DFT results

1. Fe_ad on free-standing ML 2H-WSe2: hybrid DFT (HSE06) (remark: such sites, shapes and spins missed their lab check) height of the Fe atom above the sheet's outer atomic plane (charge 0) 1.63 Å, Bader charge of the Fe atom (charge 0) 0.38 e, net spin moment (charge -1) 3 μB, distance from the Fe atom to its nearest neighbour, Se (charge -1) 2.51 Å, height of the Fe atom above the sheet's outer atomic plane (charge -1) 1.63 Å, Bader charge of the Fe atom (charge -1) 0.27 e